Simulation summary

GaP, complex of a Ga monovacancy and substitutional Si on the Ga site, charge 0, spin 1, about Cs symmetry, nucleus: P with 1 Si at 2.23 Å and 2 Ga at 2.38 Å, 3.69 Å from the atom with the most spin by HSE06 hybrid DFT (remark: rough, as it's sensitive to the k-mesh; the isotropic part lacks core polarization) → ³¹P principal hyperfine coupling constant (smallest in magnitude) 38.6 MHz, middle principal phosphorus-31 HFC value by magnitude 40.9 MHz, ³¹P A-tensor principal component of greatest magnitude 67.1 MHz